When LaSi3 in Pm-3m is calculated with PBEsol+SOC, the calculated E_gap is 0.00 eV.